Computed values

crystal, space group, theory, B_0 [GPa]
ScFeCu2O4, "P-3m1, #164", r²SCAN+U, 154
ZnIr2TiLa, "I-4m2, #119", r2SCAN, 139
C14H9Cu2N5S2, "P-1, #2", r²SCAN+rVV10, 26
SnIrNiLaP, "P4/nmm, #129", r2SCAN, 145
Pt4Ni4Fe, "I4/mmm, #139", r2SCAN, 229
PtHfSi2, "Cmcm, #63", r2SCAN, 174
KH3Se2O6, "P2_1/c, #14", r²SCAN+rVV10, 22
C8H9NO4S, "P-1, #2", r²SCAN+rVV10, 12
Zn2SnSiAs4, I-42m, r2SCAN, 70
MnPtSbO6, Pc, r²SCAN+U, 216
Sn2GaGe, "I-42d, #122", r2SCAN, 48
Au3Ag2Mg, "Cmmm, #65", r2SCAN, 116
BaCaPdSi3, Fmmm, r2SCAN, 68
VCuAg2Te4, "P-42m, #111", r²SCAN+rVV10, 26
Ca3Li2N6, "Pmma, #51", r2SCAN, 73
Ti3TaMn4, Pmmm, r2SCAN, 137
Sn3Sr5F, "I4/mcm, #140", r2SCAN, 34
InTlRb2Cl6, "P2_1/c, #14", r²SCAN+rVV10, 20
Hf4ScSe8, "R-3m, #166", r2SCAN, 59
AgAu5, Cmmm, r2SCAN, 145
NiZr5Sb3, "P6_3/mcm, #193", r2SCAN, 124
Sr2NiCu, P63/mmc, r²SCAN+rVV10, 28
AgIrTeO6, P-31c, r2SCAN, 87
Pt7IrRh4, "P-3m1, #164", r2SCAN, 284
Y8SbAs3Te4, R-3m, r²SCAN+rVV10, 72
NiDyGe2, "Cmcm, #63", r2SCAN, 112
Mg2Zr3NiIr2Al, Amm2, r2SCAN, 130
GaBaAsO, "P6_3mc, #186", r2SCAN, 59
AlPt2MgSr, "I-4m2, #119", r2SCAN, 90
C8H7BrO, "Cc, #9", r²SCAN+rVV10, 12
Cr2W2V5, "P-1, #2", r2SCAN, 170
BiTi3, "P2_1/m, #11", r2SCAN, 101